Computed values

Calculations on wurtzite Si0.5Ge0.5 in #186 with r²SCAN yield an incompressibility of 86 GPa.
Calculations on rhombohedral Nd2Li3Ag in #166 with MACE-MPA-0 (machine-learned potential) yield an E_f of 0.0 eV/atom.
With r²SCAN, we obtain for tetragonal ordered Hf0.2Zr0.8O2 in #87 (+0.5% (100) biaxial strain) an atomic volume of 11 Å³/atom.
With SevenNet-0 (machine-learned potential), we obtain for tetragonal Mn6RuPdN2 in #123 an atomic volume of 11 Å³/atom.
Calculations on kieserite-type MgH2SeO5 in C2/c with SevenNet-l3i5 (machine-learned potential) yield a minimum optical phonon frequency ω_min at the Γ point (imaginary modes negative) of 64.60 cm⁻¹.
With PET-OMat-S (machine-learned potential), we obtain for hexagonal SrAlSn in #187 a shear modulus (VRH average) of 27.03 GPa, an isotropic Young's modulus in the Voigt–Reuss–Hill (VRH) scheme of 66.76 GPa, a c11 of 107.0 GPa, a c12 of 52.74 GPa, a c13 of 6.73 GPa and a c33 of 62.86 GPa.
Calculations on tetragonal ordered Mg0.5Cd0.5Te in #122 (uniaxial ε_[001] = +3%, ε_⊥ = 0) with PBE0 yield a calculated minimum direct band gap of 2.883 eV.
With GGA-PBE, we obtain for rhombohedral CuSbSe2 (copper antimony diselenide) in #160 (pressure: 2 GPa) a ΔV/V_0 of -4.982 %.